DFT results

With r²SCAN, we obtain for an O atom (bonded to 2 Ga; 3.84 Å from the defect) at interstitial H (charge +1; as a hydroxyl; nearest metals Zn at 2.5 Å, Zn at 2.7 Å, Zn at 2.8 Å, Ga at 2.8 Å and Ga at 3.1 Å) in non-crystalline Ga-Zn oxide of metal composition Ga:Zn = 1:2 (remark: not checked against measurements; a learned potential made the glass; includes a lasting rearrangement of the glass; without the cell's charged background, about 0.2 eV higher per unit of positive charge; with the core hole its sign may differ) an initial-state oxygen 1s core-electron binding energy minus its mean value in the film without defects of -0.75 eV and an initial-state chemical shift of the O 1s XPS binding energy from the same atom's defect-free value of 0.14 eV.

With r²SCAN+rVV10, we obtain for an N atom (in C10H30N5Ta; bonded to 2 C and Ta, and to Ga of the surface; one of 2 alike) of reacted Ta(NMe2)5 (split into C8H24N4Ta (on Ga and O) and C2H6N (on Ga)) on clean amorphous InGaZnO$_{4}$ (coverage = 0.86/nm2) (remark: one small patch, and a learned potential made the glass; other products may be lower) a smallest bonded N–C distance of 1.48 Å, a longest N–C bond length of 1.49 Å, a N-Ta bond distance of 2.43 Å, an adsorbate–surface N–Ga bond length of 1.93 Å and a perpendicular height above the outermost heavy atom of the adsorbate-free substrate of -0.1 Å.

Calculations on substitutional Ti on the Ru sublattice at an anti-phase boundary on (112) in cubic AlRu [Pm$\bar{3}$m] (displacement vector 1/2[11$\bar{1}$], after lateral displacement from the ideal structure) with r²SCAN yield a Bader charge of Ti at the site nearest the fault plane of 1.27 e, a d$_{NN}$(Ti), site closest to fault plane of 2.446 Å, a Bader charge of Ti far from the fault of 1.23 e, a shortest interatomic distance to Ti at a site far from the fault of 2.709 Å and a relaxation volume far from the fault of 5.0 Å^3.

Calculations on adsorbed layer of Ni atoms on Si-terminated NiSi$_{2}$(111) (surface cell area 1.15 nm²) with r²SCAN+rVV10//rev-vdW-DF2 (remark: not checked against measurements; the surface itself rearranges; may include the slab's own magnetism) yield an adlayer formation energy per adsorbate at 18.2/nm², with bulk Ni as the reference state of -0.08 eV.

With ωB97X-D3(BJ), we obtain for the reactant-side complex on the gas-phase pathway from HfCl$_{4}$ + cyclo[OSiH$_{2}$OSiH$_{2}$OSiH$_{2}$OSiH$_{2}$] to Hf(OSiH$_{2}$OSiH$_{2}$OSiH$_{2}$OSiH$_{2}$Cl)Cl$_{3}$ (singlet; second reactant: a molecular model of a siloxane ring of four Si; surface modeled: silica) a distance between the Si and Cl atoms that become bonded in the reaction of 3.25 Å and a MBO of the Si–Cl bond that forms in the reaction of 0.06.

Calculations on a Cl atom (bonded to Si, and to Cu of the surface) of intact adsorbed SiMe3Cl on adsorbate-free Cu(111) (coverage = 1.14/nm2) with RPBE ΔSCF on r²SCAN+rVV10 geometries (remark: not checked against measurements; the hole is probably overscreened in this small cell) yield a core-level Cl 2p3/2 binding-energy shift (relative to Cl bonded to Si in gaseous SiMe3Cl, after adding the adsorbate-free surface's work function) of -0.95 eV.

Calculations on *Ta(C$_{2}$H$_{5}$)(CH$_{3}$)$_{3}$Cl → *Ta(CH$_{3}$)$_{3}$Cl + *C$_{2}$H$_{5}$ on the Al-terminated (110) facet of Al$_{3}$Ta with r²SCAN+rVV10//rev-vdW-DF2 (remark: this method puts whole depositions too far uphill) yield an energy of reaction with all species adsorbed separately of -0.84 eV.

With transition-state theory on optB88-vdW//r²SCAN+rVV10, we obtain for the reaction O-H* + RuCp2 → O-Ru(C5H5)* + CpH (RuCp2 = bis(cyclopentadienyl)ruthenium) on amorphous SiO$_{2}$ surface with an OH density of 4.1 nm⁻² (at a gas pressure of 10 Pa, in a 1.45 nm² simulation cell) (remark: not checked against measurements; includes a surface proton's move; one patch of a glass that a learned potential made; the reference surface relaxed to a lower form; the slab has a lower form) an E$_{A}$ (Arrhenius) for volatile product desorption at 250 °C of 0.97 eV and a lg(k$_{des}$/s⁻¹) for gaseous product desorption, T = 250 °C of 8.6.

With B2GP-PLYP-D3(BJ)//ωB97X-D3(BJ), we obtain for GeH(OH$_{2}$)⁺ formation from gas-phase GeH$_{2}$(OH$_{2}$) (e⁻ + GeH$_{2}$(OH$_{2}$) → GeH(OH$_{2}$)⁺ + H + 2e⁻) (remark: not checked against measurements) a thermodynamic energy threshold E$_{thr}$ at 0 K of 9.31 eV.

With ωB97X-D3(BJ), we obtain for the gas-phase reaction HfI4 + SiH3OH → Hf(OSiH3)I3 + HI (second reactant: a molecular model of a lone silanol, in its smallest model; surface modeled: silica) a reaction entropy change ΔS at 298 K and a pressure of 1 bar of 13.1 J/(mol K) and a ΣZPE(products) − ΣZPE(reactants) of -11.3 kJ/mol.

Calculations on perovskite (SrTiO$_{3}$)_4 containing 1 substitutional Ba at Sr positions ((111) film at +2% biaxial strain, space group Pm, pseudocubic axes a ≤ b ≤ c) with LDA (remark: not checked against measurements; for one orientation of the dopants; the cell is polar, so this may be a frozen ferroelectric's response; its symmetry isn't settled; omits the quantum motion that keeps real SrTiO3 non-polar; includes local shifts around the defects) yield an ionic contribution to the polarization based on formal charges of 20.8 μC cm⁻².

With RPBE//r²SCAN+rVV10, we obtain for the reaction SiCl4(g) → SiCl3* + Cl* (dissociative adsorption; SiCl3 goes to the Ge atom and Cl to the Si atom) at the two atoms of one dimer (bare Si and bare Ge) on otherwise H-saturated Si(001)(2×1) (2.36 nm² surface cell) (remark: r2SCAN+rVV10 missed its lab check on barriers) an E$_{a}$ (relative to the adsorbed state) of 0.52 eV, a saddle-point energy relative to the separated reactants of 0.72 eV, an activation energy of the reverse reaction of 1.96 eV and an energetic span δE, max(E$_{j}$ − E$_{i}$) with state j after state i of 0.72 eV.

Calculations on an O vacancy in a stack of amorphous HfO2 between Ti3AlC(001) electrodes (3.6 Å from the electrode's outer plane at interface 2, in the amorphous HfO2, at a site bonded to 3 Hf, 7.2×10¹³ per cm²) with HSE06 (remark: one site in one model; includes a false magnetism of the electrode) yield a Bader electron transfer from the defect to the electrode of 0.09 and a shortest Hf···Hf distance across the vacancy site of 3.25 Å.

Calculations on the gas-phase dissociative ionization e⁻ + W(tBu)Cl5 → W(tBu)Cl4 + Cl⁺ + 2 e⁻ with PBE0-D3(BJ)//ωB97X-D3(BJ) (remark: not checked against measurements) yield a thermodynamic energy threshold E$_{thr}$ at 0 K of 14.88 eV.

Calculations on a Zn atom (neighbours O at 1.99, 1.99 and 2.00 Å; H at 1.78 Å; nearest metal In at 3.10 Å; 1.78 Å from the defect) at an O vacancy holding one H (charge +1; as H on metal; the missing O was bonded to 1 In and 3 Zn; nearest metals In at 2.0 Å, Zn at 2.1 Å, Zn at 2.2 Å, Zn at 2.7 Å and Zn at 3.2 Å) in In-Ga-Zn oxide (amorphous, 3:1:1 metal atomic ratio) with LAK on r²SCAN geometries (remark: such values missed their lab check; a learned potential made the glass) yield a C_Q(⁶⁷Zn) of 21.7 MHz and a quadrupole asymmetry parameter η of 0.57.

Calculations on a Zn atom (bonded to 4 O; 3.63 Å from the defect) at an O vacancy (charge 0; the missing O was bonded to 1 In, 1 Ga and 2 Zn; nearest metals Ga at 1.8 Å, Zn at 1.9 Å, Zn at 2.4 Å, In at 2.5 Å and In at 3.4 Å) in In-Ga-Zn oxide (amorphous, 3:1:2 metal atomic ratio) with LAK on r²SCAN geometries (remark: such values missed their lab check; a learned potential made the glass) yield a C_Q(⁶⁷Zn) of -4.8 MHz.

With transition-state theory on HSE06-D3(BJ)//r²SCAN+rVV10, we obtain for the reaction P (second layer) + Si (top layer) → P (top layer) + Si (second layer) (direct exchange between the top two layers; the two bonded atoms swap places directly, with no adatom or vacancy to help) on clean strained Si(001)-(2×1), ε$_{∥}$ = −3.0% (2.22 nm² surface cell) (remark: not checked against measurements) a log10 of the rate constant in s⁻¹ at 400 °C of 2.5, a log10 of the rate constant in s⁻¹ at 600 °C of 5.1, a log10 of the rate constant in s⁻¹ at 800 °C of 6.6 and a log10 of the rate constant in s⁻¹ at 1000 °C of 7.7.

Calculations on a surface Co atom (bonded to 9 Co, and to O and Mo of the adsorbate; 0.1 Å below the adsorbate-free surface's top heavy atom) beside the adsorbed product of the step MoO2Cl* → MoO2* + Cl* (earlier: MoO2Cl2 dissociates at its bond to Cl) on adsorbate-free Co(0001) (coverage = 1.19/nm2) with r²SCAN+rVV10 (remark: the product may have lower forms) yield a length of the shortest cobalt–cobalt bond of 2.33 Å, a max. Co-Co bond distance of 2.64 Å, a surface–adsorbate Co–O bond length of 2.08 Å and a surface–adsorbate Co–Mo bond length of 2.56 Å.

Calculations on gaseous Fe(CO)4(OH2) (name: aquatetracarbonyliron) with ωB97M-V//ωB97X-D3(BJ) yield an iron 3d content of the orbital vacated by vertical electron removal of 60 %, a carbon 2p content of the orbital vacated by vertical electron removal of 19 %, an oxygen 2p content of the orbital vacated by vertical electron removal of 13 %, a carbon 2s content of the orbital vacated by vertical electron removal of 4 % and a r$_{rms}$ (ionized orbital, vertical ionization) of 1.5 Å.

Calculations on Ag2 cluster adsorbed on the clean ($\bar{1}$11) surface of monoclinic HfO$_{2}$ (lowest-energy structure found, unreacted with the surface) with PBEsol (remark: the same calculation in r2SCAN+rVV10 missed its lab check) yield an E$_{b}$ = [n E$_{adatom}$/slab − E$_{cluster}$/slab − (n − 1) E$_{slab}$]/n of 0.95 eV, a detachment energy of one atom to an isolated adatom of 1.89 eV, an energy per atom relative to the bulk metal of 1.38 eV and an average binding energy per atom of the supported cluster, free-atom reference (positive = bound) of 1.71 eV.

With DD-r²SCAN, we obtain for the carbon–vacancy pair in diamond-cubic Ge [Fd$\bar{3}$m] (total spin moment of 2 μB in the -2 charge state and 1 μB in the -3 charge state) (remark: the spin is unsure; less sure for a partly filled level; depends on the cell's size; such barriers missed their lab check, and real ones can be far lower) an electron capture barrier from Marcus theory (initial charge state -2) of 0.01 eV and a Marcus activation energy for hole capture by the defect in charge state -3 of 1.32 eV.

With r²SCAN+rVV10, we obtain for polar o-phase (Pca21) Hf$_{0.5}$Zr$_{0.5}$O$_{2}$(001) with CoAl(110) top and bottom contacts shorted together (8 cation planes thick, ordered alloy, CsCl-type CoAl strained to fit the film, abrupt single-domain model, polarization counted from cubic fluorite, polarized from bottom to top, with one O moved from the film's outermost layer into the electrode at the top interface, one per 79 Å², neutral cell, planes counted from the interface that the polarization points away from) (remark: not checked against measurements; the electrode is strained by up to 6.9%) a mean Bader charge per cation in cation plane 7 of 2.66 e and a mean Bader charge per cation in cation plane 8 of 2.30 e.

With harmonic transition-state theory on optB88-vdW//rev-vdW-DF2, we obtain for the reaction CH3CH* → CH3* + CH* on Si-terminated Mo5Si3(110) (remark: the same calculation in rev-vdW-DF2 missed its lab check on barriers) a base-10 logarithm of the forward reaction rate constant in s⁻¹ at 200 °C of -4.0, a base-10 logarithm of the forward reaction rate constant in s⁻¹ at 300 °C of -1.0, a base-10 logarithm of the forward reaction rate constant in s⁻¹ at 400 °C of 1.1 and a log10(k$_{rev}$/s⁻¹) at 300 °C, per site at unit coverages of -2.5.

Calculations on the gas-phase reaction Al(CH3CH(CH2)CH3)2(EtCp) → AlH(CH3CH(CH2)CH3)(EtCp) + CH3C(CH2)CH3 with rev-vdW-DF2//PBE0-D3(BJ) (remark: the same calculation in ωB97M-V missed its lab check) yield a reaction enthalpy at 298 K of 89.9 kJ/mol.

Calculations on an F atom (bonded to 4 Mg of the surface) of reacted F2 (split into 2 × F (on Mg)) on bare MgO(100) (coverage 0.71 per nm²) with HSE06 ΔSCF on r²SCAN+rVV10 geometries (remark: its lab check passed, but had no case like this; other products may be lower) yield a F 1s core-level binding energy (CLBE, from the surface's pre-adsorption vacuum level, aligned to one measured peak) of 689.60 eV.

Calculations on ZrO$_{2}$:Al,Ti (P21/c monoclinic), Al on 12.5% and Ti on 6.25% of cation sites, compensating vacancies on 3.12% of O sites (relaxed lattice parameters and positions (zero stress), one Zr$_{26}$Al$_{4}$Ti$_{2}$O$_{62}$ SQS, no configurational averaging) with LDA (remark: not checked against measurements) yield a pseudocubic lattice parameter, shortest axis of 5.048 Å, an intermediate edge length of the pseudocubic cell of 5.104 Å and a length of the longest pseudocubic cell edge of 5.229 Å.

With RPBE ΔSCF on r²SCAN+rVV10 geometries, we obtain for an F atom (bonded to C; one of 6 alike) of intact adsorbed hexafluorobutadiene on adsorbate-free Ir(111) (coverage = 0.98/nm2) (remark: not checked against measurements) a F 1s XPS chemical shift from F in the 1.31 Å F–C bond of gas-phase C$_{4}$F$_{6}$ (work function of the adsorbate-free surface added) of -4.00 eV.

Calculations on BH$_{2}$Cl(ads) on W(110) with RPBE//rev-vdW-DF2 (remark: the same calculation in rev-vdW-DF2 missed its lab check) yield a surface binding energy of the adsorbate, E$_{b}$ (negative if bound) of -2.13 eV and an E$_{form}$ (ref. BH$_{3}$(g), HCl(g), H$_{2}$(g)) of -3.01 eV.

Calculations on hydroxylated rutile SnO2(110), with 4.7 terminal OH and 4.7 bridging OH per nm², after adsorbing 1.6 HCl per nm² (1.29 nm² surface cell) with r²SCAN+rVV10 (remark: sensitive to the slab's thickness) yield a number of severed backbonds in the slab cell of 0.0.

Calculations on SiCl$_{3}$F* -> SiCl$_{3}$* + F* on δ-Ni$_{2}$Si(100) with Ni termination, in the b < a < c setting with RPBE//rev-vdW-DF2 (remark: only an estimate, as no saddle converged) yield an apparent activation barrier, referenced to the gas-phase reactant of 1.12 eV.

Calculations on the decomposition of surface-bound CH$_{3}$N(CH)CH$_{2}$CN(CH$_{3}$)CH$_{3}$ to surface-bound CH$_{3}$N(C)CH$_{2}$CN(CH$_{3}$)CH$_{3}$ and hydrogen adatom on Ni(111) with harmonic transition-state theory on rev-vdW-DF2 (remark: this method missed its lab check on barriers) yield a base-10 logarithm of the forward reaction rate constant in s⁻¹ at 200 °C of 11.6, a base-10 logarithm of the forward reaction rate constant in s⁻¹ at 300 °C of 12.0, a base-10 logarithm of the forward reaction rate constant in s⁻¹ at 400 °C of 12.3 and a log10(k$_{rev}$/s⁻¹) at 300 °C, per site at unit coverages of 6.4.

With HSE06 on r²SCAN+rVV10 geometries, we obtain for tetragonal (P42/nmc) ZrO2 with Sr on 3.12% of the cation sites and compensating vacancies on 1.56% of the O sites (clamped to the polar phase's (111) plane at 0% biaxial strain, in its own lowest orientation, one quasi-random Zr31SrO63 cell) (remark: the same calculation in r2SCAN+rVV10 missed its lab check) a ΔE relative to the polar Pca2_1 film of 22.2 meV per formula unit.